According to PET-OMat-S (machine-learned potential), Cu2Ga2S3Se (space group C2, monoclinic) has a GH of 33.49 GPa and a Young's modulus (Voigt–Reuss–Hill average) of 86.78 GPa.
According to SevenNet-0 (machine-learned potential), Ti2GeO6 (space group C2) has a GH of 16.55 GPa, a Young's modulus (Voigt–Reuss–Hill average) of 37.74 GPa, an ω_max(Γ) of the simulation cell of 946.1 cm^-1, a ΔE_mix vs. P3221 GeO2 and P3221 TiO2 of -8.831 meV per atom, a Voigt-Reuss-Hill Poisson ratio ν_VRH of 0.140 and a polycrystalline P-wave velocity of 3.861 km/s.
At the PET-OMat-S (machine-learned potential) level, CoZn (space group P6_3/mmc, hexagonal) shows a GH of 48.41 GPa, a Young's modulus (Voigt–Reuss–Hill average) of 130.0 GPa, an elastic stiffness constant C11 of 204.6 GPa, an elastic stiffness constant C12 of 128.1 GPa, an elastic stiffness constant C13 of 86.53 GPa and an elastic stiffness constant C33 of 232.1 GPa.
According to EAM (force field), Fe2PtNi9 (space group P4/mmm, tetragonal) has a GH of 70.74 GPa, a Young's modulus (Voigt–Reuss–Hill average) of 187.2 GPa, an elastic stiffness constant C11 of 228.1 GPa, an elastic stiffness constant C12 of 150.4 GPa, an elastic stiffness constant C13 of 154.3 GPa and an elastic stiffness constant C33 of 211.7 GPa.